{"formula": "reaction Mo((CH3)3CN)2(N(CH3)2)2(g) + 24 N2O(g) → Mo(s) + 12 CO2(g) + 15 H2(g) + 26 N2(g)", "xc": "ωB97M(2) with measured sublimation enthalpies", "remark": "the same calculation in ωB97M-V missed its lab check", "reaction enthalpy at 298 K [eV]": -67.87}
{"formula": "the reaction Ru(CH2CHCHCH2)(CO)3(g) + 11 O3(g) → Ru(s) + 4 CO2(g) + 3 CO(g) + 11 O2(g) + 3 H2O(g)", "xc": "ωB97M(2) with measured sublimation enthalpies", "remark": "the same calculation in ωB97M-V missed its lab check", "reaction enthalpy at 298 K [eV]": -42.74}
{"formula": "reaction Ir(EtCp)(chd)(g) + 13 HCOOH(g) → Ir(s) + 26 CO(g) + 43/2 H2(g)", "case": "chd: 1,3-cyclohexadiene", "xc": "ωB97M(2) with measured sublimation enthalpies", "remark": "the same calculation in ωB97M-V missed its lab check", "reaction enthalpy at 298 K [eV]": 20.38}
{"formula": "the reaction Rh(cod)Cp(g) + 13/2 N2H4(g) → Rh(s) + 13 HCN(g) + 15 H2(g)", "case": "cod: 1,5-cyclooctadiene", "xc": "ωB97M(2) with measured sublimation enthalpies", "remark": "the same calculation in ωB97M-V missed its lab check", "reaction enthalpy at 298 K [eV]": 9.99}
{"formula": "reaction NbI5(g) + 13/4 SiH2Cl2(g) → NbSi2(s) + 5/4 SiI4(g) + 13/2 HCl(g)", "xc": "ωB97M-V with measured sublimation enthalpies and rev-vdW-DF2's formation energy of the solid", "remark": "this method missed its lab check", "reaction enthalpy at 298 K [eV]": 1.73}
{"formula": "reaction 3 Mo(PF3)6(g) + 1/2 Si2H6(g) → Mo3Si(s) + 18 PF3(g) + 3/2 H2(g)", "xc": "ωB97M(2) with measured sublimation enthalpies and rev-vdW-DF2's formation energy of the solid", "remark": "the same calculation in ωB97M-V missed its lab check", "reaction enthalpy at 298 K [eV]": 7.50}
{"formula": "the reaction MoCl4(g) + 2 Si2H6(g) → MoSi2(s) + 2 SiCl2(g) + 6 H2(g)", "xc": "ωB97M(2) with measured sublimation enthalpies and rev-vdW-DF2's formation energy of the solid", "remark": "the same calculation in ωB97M-V missed its lab check", "reaction enthalpy at 298 K [eV]": -2.62}
{"formula": "reaction Ta(CH3O)5(g) + 2 SiH3N(CH3)2(g) → TaSi2(s) + 2 CH3NCH2(g) + 5 CO(g) + 23/2 H2(g)", "xc": "ωB97M(2) with measured sublimation enthalpies and rev-vdW-DF2's formation energy of the solid", "remark": "the same calculation in ωB97M-V missed its lab check", "reaction enthalpy at 298 K [eV]": 10.02}